Computed values

AuCu2GeTe4 in I-42m; SG4; density of states within about 0.4 eV of the Fermi level: 0.429 states/eV per atom
TaNbWVS8 in Pmm2; r2SCAN+D3(BJ)-ATM (remark: doubtful); net magnetic moment: 0.19 μB per atom
Si2N2O in Cmc21, Mn substituting for Si, 1 in 16; mBEEF (remark: doubtful: it includes the strain energy of another functional's geometry); substitution energy: 4.24 eV
CaAgRhH6 in F-43m, no. 216; DD-RSH-CAM; theoretical widest gap near the Fermi level: 4.203 eV; theoretical gap between filled and empty levels: 4.203 eV
Ti3In in Fm-3m, (110) surface, 6.9 Å film; DFT-HSE06 (remark: doubtful: the cell's symmetry or starting geometry may have kept it from a lower structure); largest spin moment on one atom: 1.695 μB
TiCo4Pt in F-43m, no. 216, substitutional iridium on the cobalt site, 1 in 16; BLYP (remark: doubtful); density of states within about 0.4 eV of the Fermi level: 1.317 states/eV per atom; spin polarisation near the Fermi level: -60.52 %; net spin moment of the cell: 21.16 μB; largest spin moment on one atom: 1.497 μB
MgRh3B in Pm-3m, no. 221, neutral vacancy on the boron sublattice, 35-atom cell, from the pure elements; DFT-PBEsol; formation energy: 1.11 eV
Fe3NiSi4 in R3, no. 146, neutral vacancy on the nickel sublattice, 32-atom cell; DFT-r2SCAN; mean outward shift of the defect site's first shell of neighbours: -0.050 Å; largest shift of a host atom: 0.256 Å